crystal, space group, system, method, remark, result
a free-standing (111) film of 6 cation layers cut from monoclinic (P21/c) ZrO2, -, "bare, doped with 2 Al for Zr and 1 O vacancy per 49 Å² cell, dopants in the middle layers", LDA on r²SCAN+rVV10 geometries, not checked against measurements, solution energy (taking up corundum and giving off monoclinic ZrO2) 1.547 eV per Al; magnitude of the change on doping in the vacuum-level step 0.36 eV
polar orthorhombic (Pca21) Hf0.75Zr0.25O2 with Gd on 6.25% of the cation sites and compensating vacancies on 1.56% of the O sites, -, "stress-free, one quasi-random Hf23Zr7Gd2O63 cell, lowest unconstrained path found for polarization reversal in 32 formula units", DFT (LDA), not checked against measurements, switching barrier 46.4 meV per formula unit
monoclinic hafnia, "P2_1/c, No. 14", "Sc substituting for Hf complexed with Zr substituting for Hf, +1 charge state, S = 1, near-C1 symmetry", DD-PBE0 on HSE06 geometries, -, net spin on all the Hf atoms -0.05 electrons; net spin on all the O atoms 2.07 electrons; net spin on all the Sc atoms -0.01 electrons; net spin on all the Zr atoms 0.00 electrons
reaction Rh(C2H4)2(Cp)* → Rh(C2H4)2* + (Cp)* on Rh(111) precovered with 1.9 (Cp) per nm², -, surface cell area 1.57 nm², rev-vdW-DF2, "this method missed its lab check on clean surfaces' barriers; only an estimate, as no saddle converged", activation barrier from the adsorbed reactant 0.80 eV
step Mo(acac)3* → Mo(CH3C(O)CC(CH3)O)(acac)2* + H* on the (110) face of molybdenum precovered by 11.4 Si atoms per nm², -, "1.75 nm² cell, acac: acetylacetonate", rev-vdW-DF2, this method missed its lab check on clean surfaces' barriers; the clean surface was searched harder than the layer; it binds differently on the clean surface, "energy of the transition state less that on the clean surface, both relative to the gas 5.30 eV"
O at an interstitial site in amorphous InGaZnO4 formed by cooling at 270 K/ps, -, "site in which it sits as a peroxide ion with charge 0, one O having neighbours In, In, Zn at 2.15, 2.21, 2.36 Å and the other Zn, Zn at 1.99, 2.12 Å", HISS, "a learned potential made the glass; not checked against measurements, and a related check on crystals missed; a single hole may be bound too weakly; one site in one model; a lower form of another sort isn't counted", effective correlation energy U -1.26 eV
gaseous Ir(CH3)2F4, -, -, ωB97X-D3(BJ), -, dipole moment 1.01 D
F penetration into TiSi(210) (Si/Ti termination), -, "axes b < c < a, the most weakly bound atom of an adsorbed layer of 5.1 F atoms/nm² (5 per cell), with the others left on the surface, from its most stable site up to 2.15 Å deep to that 2.15 to 4.3 Å deep", BEEF-vdW + harmonic transition-state theory on rescaled rev-vdW-DF2 geometries and vibrations, not checked against measurements, log10 of the rate constant in s⁻¹ (200 °C) -3.2; log10 of the rate constant in s⁻¹ (300 °C) -0.4; log10 of the rate constant in s⁻¹ (400 °C) 1.6
the reaction TiF4* → TiF3* + F* on Si/Ti-terminated Ti5Si3(0001), -, -, rev-vdW-DF2, this method missed its lab check; the saddle has no imaginary mode on a rigid slab; the program warned about an electronic state, energy of the transition state relative to the gas-phase reactant -2.42 eV
lone Pt atom adsorbed on Cu(110) with both in-plane lattice constants expanded by 3%, -, -, r²SCAN+rVV10, "not checked against measurements; the adatom is metastable, as it's lower once it enters or rearranges the surface", hopping diffusion barrier in the easiest direction 0.484 eV; hopping diffusion barrier in the second easiest direction 1.893 eV; barrier for exchange with a surface atom 0.382 eV
"amorphous multicomponent oxide with In, Ga and Zn cations in a mole ratio of 3:1:1", -, "O atom (bonded to 1 In, 1 Ga and 2 Zn; 2.57 Å from the defect) at an O vacancy with one H 3.6 Å away (charge -1; as H on metal; the missing O was bonded to 2 In and 1 Zn; the metals nearest to the vacant site are In at 1.6 Å, In at 2.1 Å, In at 2.2 Å, Zn at 2.6 Å and Zn at 3.1 Å)", DFT-r2SCAN, "such values missed their lab check; a learned potential made the glass; it may ionize in a larger cell; metals trap two of the electrons, and in HSE06 such forms are almost never as stable as charge +1", quadrupole coupling C_Q of ¹⁷O -3.39 MHz; field-gradient asymmetry η 0.59
tetragonal SrTiO3, I4/mcm, "Hg on Ti's site, charge -1, spin 1/2, about C1 symmetry, nucleus: Sr with 11 O at 2.54 to 2.91 Å, 3.41 Å from the atom with the most spin, mean of 2 alike", DFT-HSE06, this charge is never the stable one; some of the distortion may be the host's own, quadrupole coupling eQVzz/h of ⁸⁷Sr -14.3 MHz; field-gradient asymmetry η 0.43; net spin on the atom (in its Voronoi cell) -0.002 electrons; net s spin on the atom (in its PAW sphere) -0.001 electrons; net d spin on the atom (in its PAW sphere) -0.001 electrons
Cr segregated to the coincidence interface between Mo(001) and TiN(001), -, "1 solute per 0.79 nm², 8:9 surface unit cell match, twist angle 45°, TiN strain -0.7% and -0.7%", RPBE, "the same calculation in r2SCAN missed its lab check; an idealized interface, with no sites tried inside the TiN", Rice-Wang change in the work of separation per solute atom (negative if embrittling) (solute on the Mo fracture surface) 0.38 eV
"amorphous multicomponent oxide with In, Ga and Zn cations in a mole ratio of 3:2:1", -, "In atom (bonded to 5 O; 3.88 Å from the defect) at an O vacancy (charge 0; the missing O was bonded to 4 In; nearest metals In at 1.7 Å, In at 2.1 Å, In at 2.1 Å, In at 2.3 Å and Ga at 3.3 Å)", LAK on r²SCAN geometries, "such values missed their lab check, which had only other elements; a learned potential made the glass", quadrupole coupling C_Q of ¹¹⁵In 260 MHz
amorphous In-Ga oxide (In:Ga = 1:5), -, "Ga atom (neighbours O at 1.78, 1.84, 1.88 and 1.95 Å; nearest metal Ga at 2.76 Å; 2.45 Å from the defect) at an O vacancy (charge +2; the missing O was bonded to 1 In and 2 Ga; nearest metals Ga at 2.1 Å, Ga at 2.4 Å, In at 2.5 Å, Ga at 3.6 Å and Ga at 3.6 Å)", DFT-r2SCAN, such values missed their lab check; a learned potential made the glass; includes a lasting rearrangement of the glass, quadrupole coupling C_Q of ⁷¹Ga 26.8 MHz; field-gradient asymmetry η 0.67
RhAl, Pm-3m, "Sn migration by the vacancy mechanism, starting from Sn on Rh's site and a vacancy of Rh, whose lowest pair has Sn moved to Al's site", DFT-r2SCAN, -, Bader charge of Sn (in the lowest state) 0.26 e; magnetic moment of Sn (in the lowest state) 0 μB; relaxation volume (in the lowest state) 6.6 Å³; shortest Sn-Rh distance (in the lowest state) 2.59 Å; shortest Sn-Al distance (in the lowest state) 2.75 Å